Relaxed structures from a DFT study of Zn on Ga's site at the perfect basal screw dislocation in GaN (P63mc)

They can include metastable forms and reference structures, such as a clean host or a free molecule. Learned potentials proposed many of the starting structures, and made any amorphous part.

The defect in the dipole's cell (Ga287N288Zn, charge -1), relaxed in r2SCAN:
576
Lattice="16.6421 -15.5336 1.5917 16.5744 15.5336 -1.592 0 0 12.7345" pbc="T T T"
N 23.262 7.455 -0.684
Ga 10.364 8.082 -0.624
N 12.205 7.448 -0.473
Ga 21.431 8.09 -0.517
N 21.433 10.048 -0.496
Ga 12.207 10.67 -0.486
N 21.428 4.876 -0.405
Ga 12.219 5.498 -0.416
N 17.735 7.459 -0.407
Ga 15.897 8.091 -0.398
N 15.898 10.041 -0.401
Ga 17.737 10.68 -0.397
N 15.902 4.865 -0.312
Ga 17.741 5.507 -0.323
N 17.733 12.631 -0.323
Ga 15.893 13.267 -0.299
N 12.203 2.261 -0.182
Ga 21.396 2.918 -0.223
N 17.721 2.275 -0.133
Ga 15.893 2.915 -0.144
N 15.928 -0.318 0.139
Ga 17.76 0.329 0.116
N 21.428 -0.338 0.217
Ga 12.241 0.315 0.182
N 3.861 2.274 0.207
Ga 29.734 2.911 0.182
N 17.77 -2.903 0.326
Ga 15.933 -2.267 0.3
Ga 23.234 0.35 0.295
N 26 2.247 0.334
N 12.247 -2.918 0.389
Ga 21.459 -2.275 0.426
N 10.43 -0.326 0.378
Ga 10.413 -2.272 0.531
N 23.297 -2.898 0.639
Ga 7.61 2.901 0.562
N 7.613 4.85 0.612
Ga 26.047 5.479 0.61
N 10.406 -5.497 0.652
Ga 23.31 -4.847 0.659
N 27.012 -5.503 0.944
Ga 6.701 -4.854 0.935
Ga 24.201 8.081 0.88
N 6.69 -2.895 0.963
Ga 24.207 2.897 1.024
N 24.22 4.852 0.977
Ga 9.443 5.489 0.966
N 9.43 7.44 0.954
Ga 27.016 -2.265 1.063
N 20.497 7.462 1.091
Ga 13.133 8.087 1.126
N 13.136 10.034 1.111
Ga 20.504 10.678 1.112
N 28.852 -2.919 1.204
Ga 4.854 -2.274 1.173
N 27.034 -0.324 1.219
N 9.392 2.246 1.244
N 13.145 4.858 1.2
Ga 20.504 5.509 1.184
N 14.973 7.453 1.194
Ga 18.661 8.094 1.178
N 18.662 10.046 1.186
Ga 14.973 10.676 1.192
Ga 6.645 0.347 1.317
N 18.66 4.874 1.276
Ga 14.981 5.503 1.266
N 14.973 12.625 1.278
Ga 18.657 13.267 1.276
N 4.838 -0.321 1.389
Ga 28.842 0.319 1.41
N 20.447 2.272 1.409
Ga 13.135 2.911 1.4
Ga 18.638 2.922 1.443
N 32.536 -0.317 1.454
Ga 1.147 0.328 1.479
N 14.966 2.27 1.464
N 15.002 -13.262 1.719
Ga 18.679 -12.612 1.749
N 18.678 -0.318 1.738
Ga 15.002 0.322 1.714
N 13.176 -0.324 1.789
Ga 20.506 0.338 1.756
N 28.813 2.263 1.768
Ga 4.795 2.925 1.839
N 18.699 -10.662 1.909
Ga 15.013 -10.032 1.915
N 15.01 -2.909 1.908
Ga 18.693 -2.266 1.912
Ga 26.979 2.905 1.923
N 13.181 -10.673 1.978
Ga 20.535 -10.021 1.998
N 15.011 -8.08 1.99
Ga 18.696 -7.439 2.008
N 18.698 -5.49 2.001
Ga 15.011 -4.859 1.993
N 20.528 -2.907 2.02
Ga 13.172 -2.273 1.955
N 24.291 -0.318 2.042
Ga 9.446 0.316 1.961
N 6.59 2.24 2.025
N 20.535 -8.074 2.096
Ga 13.168 -7.45 2.055
N 13.174 -5.499 2.073
Ga 20.539 -4.855 2.076
N 9.465 -8.093 2.227
N 9.464 -2.906 2.165
Ga 24.246 -2.253 2.242
N 26.997 4.852 2.167
Ga 6.664 5.489 2.193
Ga 24.236 -7.448 2.304
N 24.242 -5.496 2.274
Ga 9.472 -4.86 2.255
N 7.635 -5.492 2.507
Ga 26.08 -4.856 2.522
Ga 7.64 -2.26 2.544
N 23.267 7.443 2.495
N 26.071 -2.91 2.615
N 10.387 4.848 2.598
Ga 23.274 5.482 2.578
Ga 10.364 8.083 2.559
N 12.205 7.448 2.711
Ga 21.432 8.088 2.666
N 21.435 10.045 2.687
Ga 12.208 10.67 2.698
N 3.921 -2.901 2.765
Ga 29.775 -2.27 2.822
N 7.688 -0.314 2.757
Ga 26.047 0.323 2.819
N 23.195 2.242 2.783
Ga 10.377 2.905 2.834
N 21.428 4.876 2.777
Ga 12.219 5.499 2.768
N 17.735 7.46 2.777
Ga 15.896 8.092 2.786
N 15.898 10.042 2.782
Ga 17.737 10.68 2.786
Ga 21.404 2.921 2.948
N 15.902 4.865 2.872
Ga 17.74 5.509 2.861
N 17.734 12.631 2.86
Ga 15.894 13.267 2.885
N 2.078 -0.316 3.045
N 29.783 -0.322 2.986
Ga 3.902 0.338 3.03
N 12.203 2.261 3.001
Ga 15.889 2.915 3.043
Ga 31.605 0.323 3.063
N 17.715 2.275 3.057
N 17.758 -13.259 3.319
Ga 15.924 -12.618 3.324
N 15.926 -0.318 3.325
Ga 17.756 0.329 3.304
N 21.442 -0.321 3.398
Ga 12.241 0.316 3.366
N 3.862 2.274 3.39
Ga 29.742 2.913 3.367
N 15.94 -10.668 3.493
Ga 17.774 -10.025 3.507
N 17.769 -2.903 3.513
Ga 15.931 -2.267 3.485
Ga 23.252 0.357 3.479
N 26.004 2.252 3.52
N 21.464 -10.658 3.591
Ga 12.25 -10.036 3.593
N 17.773 -8.075 3.593
Ga 15.932 -7.442 3.582
N 15.936 -5.492 3.587
Ga 17.774 -4.852 3.584
N 12.247 -2.919 3.573
Ga 21.463 -2.268 3.61
N 10.43 -0.326 3.562
N 12.242 -8.083 3.655
Ga 21.466 -7.441 3.703
N 21.47 -5.491 3.685
Ga 12.245 -4.868 3.67
Ga 10.414 -2.271 3.715
Ga 7.609 2.901 3.745
Ga 10.398 -7.455 3.804
N 10.406 -5.5 3.834
Ga 23.31 -4.846 3.844
N 23.298 -2.896 3.824
N 7.613 4.851 3.795
Ga 26.051 5.487 3.802
N 23.303 -8.093 3.874
N 27.012 -5.502 4.127
Ga 6.701 -4.851 4.12
N 6.69 -2.894 4.147
Ga 9.443 5.489 4.149
N 9.43 7.44 4.137
Ga 24.201 8.081 4.064
Ga 27.017 -2.264 4.248
Ga 24.217 2.904 4.236
N 24.223 4.858 4.163
N 20.498 7.462 4.273
Ga 13.133 8.087 4.309
N 13.136 10.034 4.295
Ga 20.504 10.677 4.296
N 28.853 -2.918 4.387
Ga 4.854 -2.273 4.357
N 27.036 -0.323 4.401
N 9.392 2.246 4.428
N 13.145 4.859 4.383
Ga 14.98 5.503 4.45
Ga 20.503 5.51 4.371
N 14.972 7.454 4.377
Ga 18.661 8.094 4.361
N 18.662 10.046 4.369
Ga 14.973 10.676 4.376
Ga 6.645 0.348 4.5
N 18.662 4.874 4.459
N 14.974 12.625 4.461
Ga 18.657 13.267 4.46
N 4.838 -0.32 4.573
N 32.538 -0.317 4.636
Ga 28.845 0.32 4.594
N 14.963 2.27 4.649
N 20.465 2.276 4.582
Ga 13.133 2.911 4.584
Ga 18.646 2.922 4.624
Ga 1.148 0.328 4.662
N 15.005 -13.262 4.902
Ga 18.681 -12.612 4.932
N 18.685 -0.314 4.921
Ga 15.001 0.322 4.899
Ga 20.514 0.343 4.943
N 28.819 2.265 4.949
N 13.175 -0.324 4.973
Ga 4.795 2.925 5.022
N 18.7 -10.661 5.092
Ga 15.015 -10.03 5.098
N 15.01 -2.909 5.093
Ga 13.172 -2.273 5.139
Ga 18.695 -2.263 5.096
Ga 9.446 0.316 5.144
Ga 26.986 2.908 5.114
N 13.183 -10.672 5.161
Ga 20.536 -10.021 5.182
N 15.011 -8.079 5.174
Ga 13.168 -7.448 5.24
Ga 18.697 -7.437 5.192
N 18.7 -5.488 5.184
Ga 15.011 -4.858 5.177
N 20.531 -2.9 5.203
N 24.291 -0.309 5.223
N 6.59 2.24 5.208
N 20.536 -8.073 5.28
N 13.174 -5.498 5.256
Ga 20.541 -4.85 5.26
N 9.464 -2.907 5.348
N 9.466 -8.089 5.411
Ga 9.472 -4.86 5.438
Ga 24.247 -2.247 5.427
N 27.001 4.855 5.352
Ga 6.663 5.489 5.377
Ga 24.236 -7.448 5.488
N 24.242 -5.496 5.458
N 7.634 -5.493 5.689
Ga 26.079 -4.854 5.705
Ga 7.64 -2.259 5.728
N 23.267 7.446 5.677
Ga 10.364 8.083 5.743
N 26.071 -2.908 5.798
N 10.387 4.848 5.782
Ga 23.275 5.486 5.77
N 3.921 -2.902 5.948
N 7.688 -0.314 5.94
N 23.208 2.254 5.942
N 12.205 7.448 5.894
Ga 21.432 8.089 5.851
N 21.435 10.045 5.871
Ga 12.208 10.67 5.881
Ga 29.777 -2.27 6.006
Ga 26.053 0.328 6.006
Ga 10.377 2.905 6.018
N 21.428 4.88 5.961
Ga 12.219 5.499 5.952
Ga 17.74 5.509 6.044
N 17.734 7.46 5.959
Ga 15.896 8.092 5.969
N 15.898 10.042 5.966
Ga 17.737 10.68 5.97
N 17.733 12.631 6.044
Ga 21.411 2.925 6.132
N 15.901 4.866 6.054
Ga 15.893 13.267 6.069
N 2.077 -0.316 6.229
N 29.788 -0.323 6.167
Ga 3.901 0.338 6.214
Ga 31.609 0.324 6.246
N 12.202 2.261 6.186
N 17.717 2.276 6.236
Ga 15.89 2.916 6.224
N 17.762 -13.259 6.501
Ga 15.929 -12.617 6.506
N 15.929 -0.317 6.508
Ga 12.241 0.316 6.55
Ga 17.761 0.331 6.488
Ga 29.753 2.915 6.547
N 21.45 -0.314 6.582
N 3.861 2.274 6.574
N 15.942 -10.667 6.676
Ga 17.775 -10.024 6.69
N 17.771 -2.901 6.696
Ga 15.933 -2.266 6.668
N 10.43 -0.325 6.745
Ga 23.261 0.368 6.675
N 26.008 2.252 6.692
N 21.464 -10.659 6.775
Ga 12.253 -10.033 6.778
N 12.243 -8.08 6.838
N 17.774 -8.074 6.776
Ga 15.933 -7.441 6.765
N 15.937 -5.491 6.77
Ga 17.776 -4.851 6.768
N 12.247 -2.918 6.757
Ga 21.468 -2.262 6.795
Ga 21.467 -7.44 6.887
N 21.471 -5.49 6.868
Ga 12.245 -4.867 6.854
Ga 10.413 -2.271 6.899
Ga 7.609 2.901 6.929
Ga 10.399 -7.453 6.99
N 10.406 -5.498 7.017
Ga 23.311 -4.844 7.028
N 23.3 -2.894 7.007
N 7.613 4.85 6.979
Ga 26.05 5.487 6.99
N 23.302 -8.093 7.058
Ga 24.201 8.085 7.248
N 27.012 -5.502 7.309
Ga 6.701 -4.851 7.303
N 6.69 -2.893 7.33
N 24.224 4.858 7.345
Ga 9.443 5.489 7.333
N 9.43 7.44 7.32
Ga 27.02 -2.264 7.432
Ga 24.215 2.899 7.439
Ga 4.853 -2.273 7.54
N 20.496 7.464 7.456
Ga 13.133 8.086 7.493
Ga 18.66 8.094 7.544
N 13.136 10.033 7.478
Ga 20.503 10.678 7.479
N 28.855 -2.92 7.571
N 27.047 -0.328 7.58
N 9.392 2.246 7.612
N 13.145 4.858 7.567
N 18.659 4.876 7.641
Ga 14.981 5.503 7.633
Ga 20.503 5.511 7.556
N 14.973 7.453 7.561
N 18.661 10.047 7.553
Ga 14.973 10.676 7.56
N 14.973 12.625 7.645
Ga 18.657 13.267 7.644
Ga 6.645 0.348 7.684
N 4.838 -0.32 7.757
N 32.536 -0.317 7.822
Ga 1.147 0.328 7.847
Ga 28.851 0.322 7.775
N 14.965 2.271 7.832
N 20.457 2.282 7.756
Ga 13.135 2.911 7.768
Ga 18.645 2.925 7.804
N 15.013 -13.262 8.082
Ga 18.68 -12.612 8.116
N 18.69 -0.312 8.104
Ga 15.002 0.322 8.082
Ga 20.522 0.352 8.128
N 28.839 2.265 8.12
N 13.176 -0.323 8.156
Ga 4.794 2.925 8.206
N 13.187 -10.669 8.343
N 18.7 -10.662 8.276
Ga 15.017 -10.029 8.282
N 15.01 -2.908 8.275
Ga 13.172 -2.273 8.322
Ga 18.699 -2.261 8.28
Ga 9.445 0.316 8.328
Ga 27.003 2.903 8.289
Ga 20.535 -10.021 8.365
N 15.013 -8.078 8.357
Ga 13.17 -7.447 8.424
Ga 18.697 -7.437 8.375
N 13.174 -5.497 8.44
N 18.701 -5.487 8.368
Ga 15.011 -4.858 8.36
Ga 20.542 -4.848 8.443
N 20.534 -2.899 8.386
N 24.309 -0.318 8.401
N 6.589 2.24 8.392
N 20.536 -8.074 8.463
N 9.464 -2.905 8.531
N 27.004 4.857 8.534
N 9.466 -8.087 8.594
N 24.243 -5.497 8.64
Ga 9.473 -4.858 8.622
Ga 24.252 -2.246 8.612
Ga 6.663 5.488 8.56
Ga 24.236 -7.448 8.671
N 7.635 -5.489 8.871
Ga 26.08 -4.856 8.889
Ga 7.64 -2.26 8.912
N 23.264 7.458 8.854
Ga 10.364 8.082 8.927
N 26.075 -2.912 8.982
N 10.387 4.848 8.965
Ga 23.279 5.491 8.958
Ga 21.432 8.091 9.033
N 3.92 -2.901 9.132
N 7.687 -0.314 9.124
N 23.182 2.223 9.053
N 21.426 4.883 9.142
Ga 12.219 5.499 9.135
N 12.205 7.448 9.078
N 17.735 7.46 9.144
N 15.897 10.042 9.15
N 21.432 10.048 9.055
Ga 12.208 10.668 9.065
Ga 29.774 -2.269 9.19
Ga 26.074 0.338 9.185
Ga 10.377 2.905 9.201
N 15.902 4.866 9.239
Ga 17.741 5.509 9.229
Ga 15.896 8.092 9.153
Ga 17.737 10.68 9.154
N 17.733 12.631 9.228
Ga 21.429 2.927 9.304
Ga 15.893 13.267 9.253
N 2.077 -0.316 9.413
N 29.783 -0.323 9.356
Ga 3.901 0.338 9.398
Ga 31.604 0.323 9.432
N 12.203 2.261 9.369
N 17.72 2.277 9.419
Ga 15.893 2.916 9.408
N 17.76 -13.259 9.686
Ga 15.926 -12.618 9.693
N 15.929 -0.317 9.69
Ga 12.241 0.315 9.733
Ga 17.761 0.331 9.669
Ga 29.74 2.909 9.737
N 21.462 -0.312 9.765
Ga 23.275 0.404 9.83
N 26.064 2.219 9.827
N 3.861 2.274 9.758
N 15.941 -10.668 9.861
Ga 17.775 -10.025 9.874
Ga 15.933 -7.442 9.95
N 12.247 -2.918 9.94
N 17.77 -2.902 9.878
Ga 15.933 -2.267 9.851
N 10.43 -0.326 9.929
N 21.464 -10.659 9.958
Ga 12.252 -10.034 9.961
N 12.245 -8.08 10.021
N 17.774 -8.075 9.959
N 15.936 -5.492 9.954
N 21.471 -5.492 10.05
Ga 12.245 -4.867 10.038
Ga 17.775 -4.851 9.95
Ga 21.473 -2.257 9.977
Ga 21.467 -7.442 10.07
Ga 10.413 -2.272 10.083
Ga 7.609 2.901 10.113
N 23.303 -8.094 10.241
Ga 10.4 -7.452 10.174
N 10.407 -5.495 10.2
Ga 23.311 -4.846 10.21
N 23.302 -2.898 10.189
N 7.613 4.85 10.163
Ga 26.034 5.486 10.169
Ga 24.202 8.073 10.431
N 27.012 -5.503 10.494
Ga 6.701 -4.854 10.488
N 6.69 -2.894 10.514
N 24.221 4.919 10.522
Ga 9.443 5.488 10.517
N 9.43 7.439 10.505
Ga 27.017 -2.269 10.618
Zn 24.206 2.906 10.618
N 20.498 7.463 10.64
Ga 4.854 -2.273 10.724
Ga 20.506 5.508 10.738
N 14.973 7.453 10.745
Ga 13.133 8.086 10.677
Ga 18.662 8.094 10.728
N 13.136 10.033 10.663
N 18.661 10.046 10.737
Ga 14.973 10.676 10.743
Ga 20.503 10.679 10.663
N 28.854 -2.922 10.755
N 27.039 -0.337 10.779
N 9.392 2.246 10.795
N 13.145 4.858 10.751
N 18.662 4.874 10.826
Ga 14.981 5.503 10.817
N 14.973 12.625 10.829
Ga 18.657 13.267 10.827
N 4.838 -0.32 10.94
Ga 6.645 0.347 10.868
N 20.47 2.277 10.941
N 32.536 -0.318 11.006
Ga 1.146 0.328 11.031
Ga 28.839 0.321 10.964
N 14.966 2.27 11.015
Ga 13.135 2.911 10.951
Ga 18.653 2.922 10.986
N 15.006 -13.262 11.27
Ga 18.679 -12.613 11.301
N 13.176 -0.324 11.34
N 18.688 -0.314 11.285
Ga 15.002 0.322 11.264
Ga 20.52 0.343 11.304
N 28.811 2.264 11.319
Ga 4.794 2.925 11.39
Ga 26.952 2.895 11.443
N 13.184 -10.674 11.529
N 18.699 -10.662 11.46
Ga 15.014 -10.032 11.467
Ga 20.535 -10.022 11.549
N 15.012 -8.08 11.541
Ga 15.011 -4.859 11.544
N 15.01 -2.909 11.459
Ga 13.172 -2.273 11.506
Ga 18.698 -2.263 11.461
Ga 9.446 0.316 11.512
N 20.536 -8.074 11.647
Ga 13.168 -7.45 11.608
Ga 18.696 -7.438 11.559
N 13.174 -5.498 11.624
N 18.699 -5.49 11.551
Ga 20.541 -4.853 11.624
N 20.531 -2.906 11.563
N 24.292 -0.315 11.593
N 6.59 2.24 11.576
N 9.464 -2.907 11.715
N 26.996 4.844 11.715
Ga 6.663 5.488 11.744
N 9.472 -8.079 11.776
N 24.242 -5.498 11.824
Ga 9.472 -4.862 11.806
Ga 24.247 -2.248 11.792
Ga 24.235 -7.449 11.855
N 7.634 -5.494 12.057
Ga 26.079 -4.857 12.073
Ga 7.64 -2.261 12.096
N 10.388 4.848 12.149
Ga 23.28 5.484 12.114
N 26.07 -2.914 12.168
N 3.92 -2.9 12.316
N 7.688 -0.314 12.308
Ga 29.775 -2.27 12.373
Ga 26.04 0.324 12.368
N 23.142 2.196 12.384
Ga 10.377 2.905 12.385
N 29.784 -0.323 12.539
N 2.077 -0.316 12.597
Ga 3.901 0.337 12.581
Ga 31.604 0.324 12.615
N 17.758 -13.259 12.87
Ga 15.924 -12.619 12.877
N 15.94 -10.668 13.045
N 21.464 -10.659 13.142
Ga 12.245 -10.042 13.142
Ga 17.774 -10.026 13.058
N 17.773 -8.076 13.143
Ga 15.932 -7.443 13.133
N 15.936 -5.492 13.137
Ga 17.775 -4.853 13.134
N 12.243 -8.085 13.206
N 21.469 -5.492 13.234
Ga 12.245 -4.867 13.221
Ga 21.466 -7.442 13.254
N 23.302 -8.093 13.425
Ga 10.399 -7.454 13.355
